Computed values

transition-state theory on optB88-vdW//r2SCAN+rVV10 (no better than guessing on published processes) gives the initial uptake of Hf(NO3)4 with no inhibitor on bare Cu(111) surface versus a methylated amorphous SiO$_2$ surface used to model SiOCH, with 2.8 Si-CH$_3$ and 1.4 OH per nm² (gas-phase precursor at a pressure of 10 Pa) (remark: r2SCAN+rVV10 missed its lab check on sticking probabilities; first steps on ideal surfaces, not a film's selectivity; one patch of a glass that a learned potential made; the slab may have a lower form; this approach missed its lab check on selectivity; uptake on Cu(111) may be too high; uptake on SiOCH may be too high) a log10 of the Cu(111)/SiOCH uptake rate ratio at 150 °C of 0.0, a log10 of the Cu(111)/SiOCH uptake rate ratio at 250 °C of 0.5 and a log10 of the Cu(111)/SiOCH uptake rate ratio at 350 °C of 1.3.